DFT results

Q: What does r2SCAN give for NiPd6Hg5 [P4/mmm, tetragonal]?
A: The bulk elastic modulus is 134 GPa.

Q: What does r2SCAN+rVV10 give for GaMo3Se3 [P-3]?
A: The bulk elastic modulus is 45 GPa.

Q: What does r2SCAN give for La2Fe4Ge3Si [Amm2, orthorhombic]?
A: The bulk elastic modulus is 98 GPa.

Q: What does r2SCAN+rVV10 give for (KrF2)2·HF [Cm, monoclinic]?
A: The bulk elastic modulus is 16 GPa.

Task: estimate the r2SCAN+U result for Cu3GeSi2O9 [Pmma, orthorhombic].
Answer: bulk elastic modulus 50 GPa

Q: What does r2SCAN+U give for FeRhO3 [R3c]?
A: The bulk elastic modulus is 233 GPa.

Q: What does r2SCAN give for Y2BO3N [P3m1, trigonal]?
A: The bulk elastic modulus is 125 GPa.

Task: estimate the r2SCAN result for K8Os3Nb5O24 [Pm-3m, cubic].
Answer: bulk elastic modulus 201 GPa

Task: estimate the r2SCAN result for Ba2FeRh4B4 [Fmmm, orthorhombic].
Answer: bulk elastic modulus 130 GPa

Q: What does r2SCAN give for LuMnSi [Pnma]?
A: The bulk elastic modulus is 92 GPa.

Q: What does r2SCAN give for Mn2Co3Al [Cmmm, orthorhombic]?
A: The bulk elastic modulus is 143 GPa.

Task: estimate the r2SCAN result for Hf2Mn3Si [R-3m].
Answer: bulk elastic modulus 111 GPa

Task: estimate the r2SCAN result for MgBe4O5 [R3m, rhombohedral].
Answer: bulk elastic modulus 191 GPa

Q: What does r2SCAN give for W2MnB2 [P4/mbm, tetragonal]?
A: The bulk elastic modulus is 314 GPa.

Task: estimate the r2SCAN result for Nb8Fe7IrSb8 [R3m, rhombohedral].
Answer: bulk elastic modulus 144 GPa

Q: What does r2SCAN give for Be3SiB2 [I-42d]?
A: The bulk elastic modulus is 163 GPa.

Q: What does r2SCAN give for TaCr2C2P [P63/mmc]?
A: The bulk elastic modulus is 216 GPa.

Task: estimate the PBEsol result for TiFe3C [Pm-3m].
Answer: bulk elastic modulus 284 GPa

Task: estimate the r2SCAN result for NbWB2 [I4_1md, tetragonal].
Answer: bulk elastic modulus 314 GPa

Task: estimate the r2SCAN+rVV10 result for Fr2Nd2MgCdPo6 [Amm2, orthorhombic].
Answer: bulk elastic modulus 19 GPa

Q: What does r2SCAN+rVV10 give for MgSO4·4H2O [P1]?
A: The bulk elastic modulus is 34 GPa.

Q: What does r2SCAN+rVV10 give for LiCuIn2Te4 [Pc]?
A: The bulk elastic modulus is 37 GPa.

Task: estimate the r2SCAN result for ScZrTa4C4 [R-3m, rhombohedral].
Answer: bulk elastic modulus 235 GPa

Task: estimate the r2SCAN+U result for double perovskite Sr2MnMoO6 [P2_1/c, monoclinic].
Answer: bulk elastic modulus 136 GPa